We ran LDA on the WAg4O4 (001) surface (I4/mmm) (9.7 Å thick film) and found that its surface energy is 0.3 J/m2.
When the (10-10) surface of ZrN (P63/mmc) (8.2 Å film) is calculated with r2SCAN (remark: doubtful: it includes the strain energy of another functional's geometry), the surface energy is 1.7 J/m2.
We ran RPBE on the (100) surface of YSc2InN4 (I4/mmm) (9.3 Å film) (remark: doubtful: it includes the strain energy of another functional's geometry) and found that its surface energy is 0.7 J/m2.
When the AlPtLa2Si2 (100) surface (Imm2) (8.5 Å thick film) is calculated with PBE, the surface energy is 1.2 J/m2.
When the baddeleyite-type NbNO (010) surface (10.0 Å thick film) is calculated with PBEsol, the surface energy is 2.9 J/m2.
We ran MACE-MPA-0 (machine-learned potential) on the tetragonal diiron boride (101) surface (I4/mcm) (6.4 Å thick film) and found that its surface energy is 2.8 J/m2.
When the (11-20) surface of Cd2SeTe (P3m1) (6.8 Å film) is calculated with MS2 (remark: doubtful: it includes the strain energy of another functional's geometry), the surface energy is 0.3 J/m2.
We ran PET-OMat-S (machine-learned potential) on the FeCo (110) surface (Pm-3m) (11.9 Å thick film) and found that its surface energy is 2.3 J/m2.
We ran EAM (force field) on the eta-Ni3Ti (0001) surface (P63/mmc) (10.4 Å thick film) and found that its surface energy is 1.7 J/m2.
When the lead metastannate (110) surface (Cmcm) (12.4 Å thick film) is calculated with PBE (remark: doubtful: it includes the strain energy of another functional's geometry), the surface energy is 0.7 J/m2.
When the ordered FeGe0.5Si0.5 (001) surface (P21) (13.8 Å thick film) is calculated with PBE, the surface energy is 1.8 J/m2.
We ran PET-OMat-S (machine-learned potential) on the (10-10) surface of L11 CoPt (R-3m) (4.7 Å film) and found that its surface energy is 2.0 J/m2.
We ran PET-OMat-S+D3(BJ) (machine-learned potential) on the Cd6Te5Se (10-10) surface (P31m) (13.9 Å thick film) and found that its surface energy is 0.3 J/m2.
When the MoWN (110) surface (P2/m) (9.9 Å thick film) is calculated with MACE-MPA-0 (machine-learned potential), the surface energy is 1.9 J/m2.
When the (100) surface of tetragonal Fe2As (P4/nmm) (5.5 Å film) is calculated with LDA (remark: doubtful: it includes the strain energy of another functional's geometry), the surface energy is 2.1 J/m2.
When the AlGaO3 (11-20) surface (R3c) (9.9 Å thick film) is calculated with LDA (remark: doubtful: it includes the strain energy of another functional's geometry), the surface energy is 2.1 J/m2.
We ran PBEsol on the Al4ZnNi (100) surface (I422) (12.1 Å thick film) and found that its surface energy is 1.3 J/m2.
When the Pd3B (001) surface (Pnma) (4.8 Å thick film) is calculated with PET-MAD-S 1.6 (machine-learned potential), the surface energy is 1.5 J/m2.
When the P2Te3 (010) surface (Pnma) (3.8 Å thick film) is calculated with PBE, the surface energy is 0.0 J/m2.
When the (110) surface of chalcopyrite CuInSe2 (I-42d) (8.2 Å film) is calculated with PBE (remark: doubtful: it includes the strain energy of another functional's geometry), the surface energy is 0.3 J/m2.
We ran PET-MAD-S 1.6 (machine-learned potential) on the (100) surface of Zr4TiC5 (C2/m) (19.0 Å film) and found that its surface energy is 3.9 J/m2.
When the (001) surface of rock-salt ScN (Fm-3m) (13.4 Å film) is calculated with PBEsol, the surface energy is 1.3 J/m2.
When the (11-20) surface of GaAl4P5 (R3m) (5.8 Å film) is calculated with MACE-MPA-0 (machine-learned potential), the surface energy is 0.8 J/m2.
We ran r2SCAN on the zinc-blende aluminum nitride (110) surface (6.2 Å thick film) and found that its surface energy is 2.5 J/m2.
We ran r2SCAN on the ordered Mg0.5Zn0.5O (010) surface (Pmc21) (5.6 Å thick film) (remark: doubtful: it includes the strain energy of another functional's geometry) and found that its surface energy is 1.4 J/m2.
When the monoclinic GaInO3 (100) surface (19.4 Å thick film) is calculated with MACE-MPA-0 (machine-learned potential), the surface energy is 0.4 J/m2.
When the Ta2HfGe6 (001) surface (C222) (13.7 Å thick film) is calculated with SevenNet-l3i5 (machine-learned potential), the surface energy is 1.5 J/m2.
We ran PET-OMat-S (machine-learned potential) on the (100) surface of TiCuAl4 (P4/nmm) (4.0 Å film) and found that its surface energy is 1.0 J/m2.
When the (010) surface of FeNiB2 (Pmc21) (11.8 Å film) is calculated with PET-OMat-S (machine-learned potential), the surface energy is 2.3 J/m2.
When the scheelite-type silver perrhenate (001) surface (8.7 Å thick film) is calculated with r2SCAN, the surface energy is 0.3 J/m2.
When the (11-20) surface of MgZn2O3 (P3m1) (9.7 Å film) is calculated with MACE-MPA-0 (machine-learned potential), the surface energy is 1.1 J/m2.
We ran r²SCAN+rVV10 on the HgPt3 (111) surface (Pm-3m) (11.6 Å thick film) (remark: doubtful: it includes the strain energy of another functional's geometry) and found that its surface energy is 1.5 J/m2.